CdHgBi2As2 in Pm / PET-OMat-S (machine-learned potential) / heat of formation 0.1 eV per atom
Fr1 H1 Ni1 in Cmcm, No. 63 / r²SCAN+rVV10 / heat of formation 0.1 eV per atom
Br2 F2 K1 Rb1 in Cmcm, No. 63 / HSE06 / heat of formation -1.9 eV per atom
Cu5 S2 Se1 Te2 in R3m, No. 160 / rMS-RPBEl (remark: doubtful: it includes the strain energy of another functional's geometry) / heat of formation 0.0 eV per atom